Compound	System	Method	Shortest bond length N-H [Å]	Longest bond length N-H [Å]	Bond length N-C [Å]	Bond length N-Hf (to the surface) [Å]	Hydrogen-bond length from H to its acceptor (donated to O) [Å]	Height above the adsorbate-free surface's top heavy atom [Å]
hydroxylated monoclinic HfO2(-111), with 2.3 terminal OH and 2.3 bridging OH per nm²	N atom (bonded to 2 H and C, and to Hf of the surface; donating an H bond to O) of intact adsorbed MeNH2, coverage 0.76 per nm²	r2SCAN+rVV10	1.02	1.03	1.47	2.35	1.90	0.5